Simulation summary

Within r2SCAN, from the Fermi surface, fluorite-type PtAl2 (Fm-3m) is found to have an average unscreened plasma frequency of 8.19 eV.
Within r2SCAN, from the Fermi surface, ZrCo2Si2 (I4/mmm) is found to have an average unscreened plasma frequency of 4.45 eV.